First-principles data

Within MACE-MPA-0 (machine-learned potential), a boron-for-zinc substitution in tetragonal BeZnTe2 (beryllium zinc telluride) (I-42d) (1 of 8 replaced) is found to have a substitution energy E_sub of 3.13 eV.
Within r2SCAN-L, SrCaAuZn (Amm2) (remark: doubtful: it includes the strain energy of another functional's geometry) is found to have a heat of formation of -0.52 eV atom⁻¹.
Co on the Fe site (Co_Fe) in K₂FeC₄O₄ (Fddd) (site fraction 1/4) was studied in HSE (remark: doubtful: it includes the strain energy of another functional's geometry), where its substitution energy E_sub equals 1.46 eV.
A neutral Ta-on-Sn antisite (Ta_Sn) in TaSn₂Pt₂Se₁₀ (P3̄m1) (calculated in a cell of 45 atoms) was studied in rVV10, where its D(E) averaged from about 0.4 eV below to about 0.4 eV above EF equals 0.306 states/eV per atom.
PbBi₂Po₄ (R3̄m) was studied in r2SCAN+rVV10, where its heat of formation equals -0.21 eV atom⁻¹.
A neutral Bi vacancy in Sc6PtBi2 (P31m) (27-atom cell, from the pure elements) was studied in r2SCAN+SOC (remark: doubtful: it includes the strain energy of another functional's geometry), where its ΔEf equals 3.36 eV.
B on the Sn site (B_Sn) in dicalcium stannate (Pbam) (site fraction 1/4) was studied in HSE (remark: doubtful), where its calculated widest DOS gap near the Fermi level EF equals 2.416 eV. In the lab, undoped Ca2SnO4 (Pbam) shows a band gap of 5.05 eV.
Within r²SCAN, the ordered ZnW₀.₅Mo₀.₅N₂ (112̄0) surface (P6̄m2) (film 4.3 angstroms in thickness) is found to have a work function Φ of 4.13 eV.
Te on the As site (Te_As) (site 2 of 3) in Ga₅Al₂PAs₆ (I4̄m2) (site fraction 1/12) was studied in r²SCAN, where its calculated widest DOS gap near the Fermi level EF equals 1.114 eV and its calculated gap between the highest occupied and lowest unoccupied levels equals 0.000 eV.
Co on the vanadium site (Co_V) in magnesium orthovanadate (Cmce) (site fraction 1/4) was studied in r²SCAN (remark: doubtful), where its calculated widest DOS gap near the Fermi level EF equals 1.301 eV. Experiment gives undoped Mg3V2O8 (Cmce) an optical gap of 3.85 eV (fundamental absorption boundary, optical absorption).
Within r²SCAN, AlGa₃N₂PSb (Imm2) is found to have an average volume per atom of 16.9 Å^3/atom.
Within HSE, Sn on the Bi site (Sn_Bi) in AuBiOS (Cmme) (site fraction 1/8) is found to have a D(E) averaged from about 0.4 eV below to about 0.4 eV above EF of 0.108 states/eV per atom.
The (101) surface of Gd2CoAl4Ge2 (I4/mmm) (8.0 Å film) was studied in vdW-DF2 (remark: doubtful: it includes the strain energy of another functional's geometry), where its E_surf equals 1.04 J/m2.
Sn on the Ti site (Sn_Ti) (3-fold site) in titanium aluminium carbide 312 MAX phase (site fraction 1/24) was studied in GGA-PBEsol, where its substitution energy E_sub equals 3.72 eV.
the CsAlTe₂ (101) surface (I4/mcm) (film 13.9 angstroms in thickness) was studied in GGA-PBEsol, where its calculated E_gap equals 2.09 eV.
Within HSE, MgMoPt₆ (P4/mmm) is found to have a D(E) averaged from about 0.4 eV below to about 0.4 eV above EF of 0.472 states/eV per atom.
Within TM, LaRu₂Ga₂B (P4/mmm) is found to have a D(E) averaged from about 0.4 eV below to about 0.4 eV above EF of 0.356 states/eV per atom.
Within rev-vdW-DF2, the HfTi₄N₄ (001) surface (I4/m) (film 6.3 angstroms in thickness) (remark: doubtful: it includes the strain energy of another functional's geometry) is found to have an E_surf of 1.77 J/m2.
TiZnIn₂ (P4/mmm) was studied in optB88-vdW, where its D(E) averaged from about 0.4 eV below to about 0.4 eV above EF equals 0.418 states/eV per atom.
Within GGA-PBEsol, the MoCo₂ (001) surface (Cmcm) (film 6.1 angstroms in thickness) is found to have a work function Φ of 4.97 eV.
Within PET-MAD-S 1.6 (machine-learned potential), radium telluride (Fm3̄m) is found to have a Voigt–Reuss–Hill shear modulus of 13.62 GPa, a Young's modulus E in the Hill approximation of 33.96 GPa, a C11 of 55.85 GPa, a C12 of 5.66 GPa, a C44 of 8.81 GPa and a ν_VRH of 0.247.
HfV₂Ag₂ (Cmcm) was studied in MACE-MPA-0 (machine-learned potential), where its compression modulus equals 95 GPa.
Within GGA-PBEsol, the neutral Sc vacancy (V_Sc) in LaScGa₂ (P4/mmm) (calculated in a cell of 32 atoms) is found to have a D(E) averaged from about 0.4 eV below to about 0.4 eV above EF of 0.691 states/eV per atom.
Within TASK, rhombohedral lanthanum gallium oxide is found to have an average electron effective mass of 0.56 m₀.